DFT results

an extra Co atom in amorphous TiSi2O6, charge 0, mean over cells' lowest sites; r²SCAN (remark: this method missed its lab check; a learned potential made the glass; charge or spin leaves the guest in some cells); nearest-neighbour distance from Co 1.88 Å
Co interstitial in a-MgAl<sub>2</sub>O<sub>4</sub>, net charge +3, mean of per-cell minimum-energy sites; r²SCAN (remark: this method missed its lab check; a learned potential made the glass); nearest-neighbour distance from Co 1.79 Å
Co interstitial in a-Zn<sub>2</sub>SiO<sub>4</sub>, net charge +1, mean of per-cell minimum-energy sites; r²SCAN (remark: this method missed its lab check; a learned potential made the glass; charge or spin leaves the guest in some cells); nearest-neighbour distance from Co 1.94 Å
interstitial Co atom in low-density a-SiO<sub>2</sub>, net charge +2, mean of per-cell minimum-energy sites; r²SCAN (remark: this method missed its lab check; the glass is a bond-switching model); nearest-neighbour distance from Co 2.01 Å